Calculated properties

Crystal & Case & Theory & Remark & Result \\
\hline
rock-salt MgO & Ti substitutional on Mg, charge 0, spin 1, about C2h symmetry, nucleus: Ti with 6 O at 2.14 to 2.19 Å, part of the defect and with the most spin & HSE06 & transition-metal guests' couplings missed their lab check; much of the isotropic part may be the PAW potential's error; the orbital term is left out, and may be large & isotropic part of the ⁴⁷Ti hyperfine tensor 39.4 MHz \\
isolated Sn adatom at the B-type step (triangular microfacet) on Ti(0001) & - & transition-state theory on RPBE with PBEsol's prefactor & the same calculation in r2SCAN+rVV10 missed its lab check on barriers; the adatom is metastable, as it's lower once it enters or rearranges the surface & hop frequency per pathway along the bottom of the step at 25 °C 2.3e+10 s⁻¹; hop frequency per pathway along the bottom of the step at 100 °C 5.6e+10 s⁻¹ \\
reaction Ti(CH3)2(NH3)Cp2* → Ti(CH3)2Cp2* + NH3* on N/Ti-terminated TiN(100) & - & r2SCAN+rVV10//rev-vdW-DF2 & this method puts whole depositions too far uphill & reaction energy at infinite separation of the adsorbed species -0.74 eV \\
a free-standing (-201) film of 4 cation layers cut from θ (C2/m) Al2O3 & indexed on a 11.8 × 2.9 × 5.6 Å cell, bare & r2SCAN on r2SCAN+rVV10 geometries & not checked against measurements & specific surface energy (mean of both faces) 1.46 J m-2 \\